Calculated properties

Compound, Case, Functional, Remark, Result
free-standing (-111) slab of monoclinic (P21/c) ZrO2 with 6 cation layers, "each face with 2 H2O taken up, 2 Y-for-Zr substitution plus 1 O vacancy per 44 Å² cell, subsurface dopants in the second cation layer", PBEsol on r²SCAN+rVV10 geometries, not checked against measurements; sensitive to the arrangement of H, E_vac offset change vs. undoped film (dopant-side face − far face) -0.39 eV
a free-standing (101) film of 6 cation layers cut from tetragonal (P42/nmc) Hf0.5Zr0.5O2, "indexed on a 3.6 × 3.6 × 5.2 Å cell, Hf and Zr in alternate planes, with 2 H2O taken up on each face, doped with 1 Sr for Hf and 1 O vacancy per 45 Å² cell, dopants in the outermost cation layer at the face with the higher vacuum level before doping", r²SCAN+rVV10, not checked against measurements; sensitive to the arrangement of H, "change in the vacuum-level step ΔE_vac due to doping (high-E_vac minus low-E_vac surface, labeled before doping) -1.69 eV"